Crystal & System & Functional & Isotropic ¹⁴N hyperfine coupling a [MHz] & Axial ¹⁴N hyperfine coupling b (A∥ = a + 2b) [MHz] & Quadrupole coupling eQVzz/h of ¹⁴N [MHz] & Net spin on the atom (in its Voronoi cell) [electrons] \\
\hline
wurtzite AlN & Cr_Al, charge -1, spin 2, about C3v symmetry, nucleus: N with 4 Al at 1.87 to 1.90 Å, 4.8 Å from the atom with the most spin, mean of 6 alike & DD-PBE0 on HSE06 geometries & 0.41 & 0.08 & -0.32 & 0.003 \\